Crystal; Symmetry; Case; Method; Remark; Result; measured
GaZnPdIr2FeTi2; I212121; uniaxial strain ∥ [100]: -1.2%; r²SCAN; -; "DOS near E_F (about ±0.4 eV) 0.374 states/eV per atom; spin polarization P close to the Fermi level -9.92 %; largest single-site spin moment (m_max) 1.360 Bohr magnetons; energy difference ΔE with respect to the unstrained lattice 1.289 meV atom⁻¹; σ_uniaxial (tensile > 0) -2.550 GPa"; -
Ga2Ag7; P-3m1; -; PET-OMat-S (machine-learned potential); without LO-TO splitting; highest optical phonon frequency at Γ 162 cm^-1; -
In2PAs; P-3m1; -; PET-OMat-S (machine-learned potential); -; bulk modulus B 61 GPa; -
RuMo; R-3m; -; HSE; -; calculated electronic band gap 0.00 eV; Mo0.5Ru0.5 (alloy): band gap = 0 eV (a metal, no gap)
Ni2CoW; I4/mmm; -; PET-OMat-S (machine-learned potential); without LO-TO splitting; highest optical phonon frequency at Γ 265 cm^-1; -
VTi3O8; C222; -; PET-OMat-S (machine-learned potential); without LO-TO splitting; highest optical phonon frequency at Γ 775 cm^-1; -
Pb5SSe4; C2/m; +2% (001) biaxial strain; HSE; -; calculated electronic band gap 0.65 eV; -
KRb3Li4Te4; I4mm; -0.5% biaxial strain in the (001) plane; N12; -; CBM effective mass 0.23 m_0; -
R-Nb2O5; -; -; vdW-DF3-opt1; -; CBM effective mass 0.60 m_0; Nb2O5 (α): electron mass = 4 m_e (oxygen-deficient, n-type, Seebeck effect)
Cu2MnGeS4; I-42m; +2% biaxial strain in the (001) plane; DFT-LDA; -; magnetic moment 0.62 μB/atom; -
CuLu3O6; P-1; -; MACE-MPA-0 (machine-learned potential); -; volume per atom 12.3 A^3/atom; -
Co8W; I4/mmm; -; PBEsol+SOC; -; calculated electronic band gap 0.00 eV; -